First-principles data

InGaZnO4 (R3m) with Hf on 6.25% of the Zn sites (7.7×10²⁰ cm⁻³), crystal with Ga and Zn in separate layers, periodic array of neutral dopants, at the undoped r2SCAN lattice, no spin-orbit coupling / r2SCAN meta-GGA (remark: not checked against measurements) / number of free electrons per dopant: 2
bixbyite In2O3 (space group Ia-3), Zn on In's site, charge +1, spin 1, on the In site with 6 O at a mean 2.19 Å, about C2 symmetry, nucleus: In with 6 O at 2.13 to 2.29 Å, 4.79 Å from the atom with the most spin, mean of 2 alike / r2SCAN on HSE06 geometries (remark: a lower, rearranged state exists) / net spin on the atom (in its Voronoi cell): 0.000 electrons